First-principles data

When a RuTa$_4$(100) slab (space group I4/m, No. 87) is calculated with r2SCAN, the surface energy is 2.94 J m-2.
When a BeGeP$_2$(211) slab (space group I$\bar{4}$2d, No. 122) is calculated with r2SCAN, the surface energy is 1.22 J m-2.
We ran r2SCAN on the (01-12) surface of NdCuO2 (space group R-3m) and found that its surface energy is 0.70 J m-2.
When an A-site-ordered perovskite Ru$_4$Cu$_3$SrO$_{12}$(110) slab is calculated with r2SCAN, the surface energy is 1.48 J m-2.
We ran r2SCAN on a Mg$_5$Ca$_3$Si$_8$O$_{24}$(001) slab (space group P1, No. 1) and found that its surface energy is 1.08 J m-2.
When the (113) surface of Y4Pd3Ga16 (space group P4/mmm) is calculated with r2SCAN, the surface energy is 1.06 J m-2.
When a spinel Co$_2$MgO$_4$(311) slab (non-spin-polarized) is calculated with r2SCAN+U, the surface energy is 2.29 J m-2.
When a Co$_2$B(111) slab (space group I4/mcm, No. 140) is calculated with r2SCAN, the surface energy is 2.87 J m-2.
When a GaSc$_3$O$_6$(332) slab (space group Ia$\bar{3}$, No. 206) is calculated with r2SCAN, the surface energy is 1.20 J m-2.
We ran r2SCAN on a Nb$_2$CaO$_4$(010) slab (space group Pbcm, No. 57) and found that its surface energy is 1.36 J m-2.
When a Ti$_2$PbO$_6$(110) slab (space group C2/m, No. 12) is calculated with r2SCAN, the surface energy is 0.88 J m-2.
When a ZnNaSb(001) slab (space group P4/nmm, No. 129) is calculated with r2SCAN, the surface energy is 0.22 J m-2.